CdLuAsS (R3m); hybrid DFT (HSE06); density: 5.647 g/cm³; mean distance to the nearest neighbour: 2.594 Å; lattice constant a: 4.357 Å; lattice constant c: 21.16 Å; mean distance from the Lu site to its 4 nearest neighbours: 2.670 Å
Cu3TaS2Te2 (Cmm2), -3% uniaxial strain along [010]; DFT (PBEsol); energy relative to the unstrained cell: 4.182 meV/atom; uniaxial stress, positive in tension: -1.979 GPa
N6 Ti1 Zn3 Zr2 (#12); DFT (PBEsol); transverse speed of sound in a polycrystal: 3.277 km/s; elastic Debye temperature: 489.8 K
10H-ZnS, +1.5% biaxial strain parallel to (112̄0), zero out-of-plane strain; DD-r2SCANH; computed smallest direct gap: 3.775 eV; vs lab value: unstrained ZnS (zincblende, F-43m): band gap 3.7 eV (300 K)
Cd1 Ge1 In2 O6 (#146); DFT (PBEsol); formation energy: -1.55 eV/atom
Cu4 Fe1 Rh1 (#38); hybrid DFT (HSE06); volume: 12.7 Å³/atom
Cu2CdSiSe4 (Pmn21), +2.25% shear strain between [100] and [001]; DFT (PBEsol) (remark: without LO-TO splitting); highest zone-center phonon frequency: 406 cm-1
Al2 Ga1 In1 N4 (#166), uniaxially strained by -2% along [0001]; DFT (PBEsol); volume: 9.5 Å³/atom
Ba2 Ga1 Rh2 (#166); DFT (r2SCAN); volume: 33.0 Å³/atom
MgZnAl (Cmcm); optB88-vdW; density of states within about 0.2 eV of the Fermi level: 0.327 states/eV per atom
Ba2 In1 Ni2 (#166); MGGAC; density of states within about 0.2 eV of the Fermi level: 0.923 states/eV per atom
Co3 Ni2 Pt1 (#156); EAM (force field); bulk modulus: 177 GPa
L12 HfPt3 (Pm-3m); rSCAN; density of states within about 0.2 eV of the Fermi level: 0.064 states/eV per atom
Al5 As4 In1 Sb2 (#156); DFT (PBEsol); elastic constant C44: 24.45 GPa; Poisson's ratio (Hill average): 0.292; Vickers hardness (empirical estimate): 4.388 GPa; longitudinal speed of sound in a polycrystal: 4.812 km/s; transverse speed of sound in a polycrystal: 2.606 km/s; elastic Debye temperature: 293.6 K
Al3 Ru3 W2 (#187); DFT (PBEsol); volume: 14.3 Å³/atom
Co1 V1 (#221), constrained to the VRu lattice; TM; density of states within about 0.2 eV of the Fermi level: 0.671 states/eV per atom; mean Fermi velocity: 2.604 10⁵ m/s; spin polarisation near the Fermi level: 67.71 %; largest spin moment on one atom: 1.449 μB